Q: What does DFT-LDA give for the (100) tetragonal ordered Hg0.8Zn0.2S surface (I-4m2, tetragonal) (8.1 Å film)?
A: The electron affinity (EA) is 4.98 eV.

Task: estimate the DFT (PBEsol) result for the (100) tetragonal MgTl2SiSe4 surface (I-42m, tetragonal) (4.0 Å film).
Answer: electron affinity (EA) 4.61 eV

Task: estimate the optPBE-vdW result for the (100) tetragonal Ba2MgF6 surface (I4/mmm, tetragonal) (4.0 Å film).
Answer: electron affinity (EA) 2.15 eV

Q: What does hybrid DFT (HSE06) give for the (100) orthorhombic Ag2S3 surface (Fdd2, orthorhombic) (12.0 Å film)?
A: The electron affinity (EA) is 4.11 eV.

Task: estimate the DFT (r2SCAN) result for the (110) monoclinic CaTi2WO8 surface (C2/m, monoclinic) (14.1 Å film).
Answer: electron affinity (EA) 5.27 eV

Task: estimate the DFT (PBEsol) result for the (110) surface of Li2BrI (I-42d) (4.3 Å film) (remark: doubtful: this method may have relaxed the cell to another structure than the given one).
Answer: electron affinity (EA) 2.07 eV

Q: What does DFT-LDA give for the (11-20) rhombohedral ordered Ga0.8Al0.2P0.2Sb0.8 surface (R3m, rhombohedral) (6.4 Å film)?
A: The electron affinity (EA) is 4.82 eV.

Task: estimate the DFT (PBEsol) result for the (100) tetragonal KCaAs surface (P4/nmm, tetragonal) (7.6 Å film).
Answer: electron affinity (EA) 2.72 eV

Q: What does DFT (PBEsol) give for the (001) monoclinic ordered Mg0.25Zn0.75O surface (C2/m, monoclinic) (11.1 Å film)?
A: The electron affinity (EA) is 4.40 eV.

Q: What does DFT-LDA give for the (11-20) surface of AlGaN2 (P3m1) (7.9 Å film)?
A: The electron affinity (EA) is 3.82 eV.

Q: What does hybrid DFT (HSE06) give for a sheet of hexagonal SnZnSeTe (P6_3mc, hexagonal) (1 layer) (remark: doubtful)?
A: The electron affinity (EA) is 4.55 eV.

Task: estimate the rVV10 result for a sheet of rhombohedral In2ZrI6 (R-3, rhombohedral) (4 layers).
Answer: electron affinity (EA) 4.36 eV

Task: estimate the revTPSS result for a sheet of MgSnSi2O6 (remark: doubtful).
Answer: electron affinity (EA) 0.73 eV

Task: estimate the DFT (r2SCAN) result for the (001) monoclinic Sr2ZnO3 surface (C2/c, monoclinic) (11.8 Å film).
Answer: electron affinity (EA) 1.99 eV

Task: estimate the r2SCAN+D3(BJ) result for the (010) surface of YHOSe (P21/m) (5.9 Å film).
Answer: electron affinity (EA) 2.22 eV

Task: estimate the DFT-LDA result for the (110) tetragonal K5AuI4 surface (I4/mmm, tetragonal) (13.9 Å film).
Answer: electron affinity (EA) 2.24 eV

Task: estimate the DFT (PBEsol) result for the (100) tetragonal AcZn2VN4 surface (I-42m, tetragonal) (8.0 Å film).
Answer: electron affinity (EA) 4.60 eV

Q: What does DFT (PBEsol) give for the (11-20) rhombohedral Cd2HgO3 surface (R-3m, rhombohedral) (6.8 Å film)?
A: The electron affinity (EA) is 4.69 eV.

Q: What does r2SCAN+D3(BJ) give for a sheet of Hf3ZrS8 (R-3m) (1 layer)?
A: The electron affinity (EA) is 5.14 eV.

Q: What does HSEsol give for the (100) tetragonal Cs2SnCl4Br2 surface (I4/mmm, tetragonal) (3.8 Å film)?
A: The electron affinity (EA) is 3.65 eV.

Q: What does HSE12s+SOC give for the (11-20) rhombohedral ordered In0.5Ga1.5NAs surface (R3m, rhombohedral) (3.6 Å film)?
A: The electron affinity (EA) is 3.54 eV.

Q: What does DFT (PBEsol) give for a (10-10) film of gallium fluoride (GaF3) (about 7 Å thick)?
A: The electron affinity (EA) is 5.52 eV.

Task: estimate the DFT (r2SCAN) result for the (100) tetragonal MgBeSn2As4 surface (I-4, tetragonal) (11.6 Å film).
Answer: electron affinity (EA) 3.86 eV

Q: What does r2SCAN+rVV10+SOC give for the (10-10) surface of BeZn2STe2 (P63mc) (3.5 Å film)?
A: The electron affinity (EA) is 3.03 eV.